First-principles data

OFR2 gives MgY2Ni4Sn3 in P-4m2, #115 (at the lattice parameters of MgY2Ni4Ge3) a density of states within about 0.2 eV of the Fermi level of 0.583 states/eV per atom.
rVV10 gives Al5N4As in R-3m a density of states within about 0.2 eV of the Fermi level of 0.100 states/eV per atom.